First-principles data

Within r2SCAN, TlLiCd$_{3}$O$_{4}$ (thallium lithium cadmium oxide) (Cm) is found to have a conduction-band effective mass of 0.57 m0.
FrRuCl$_{6}$ (francium ruthenium chloride) (R$\bar{3}$) was studied in HSE06 (remark: not the ground state), where its computed bandgap energy equals 1.85 eV.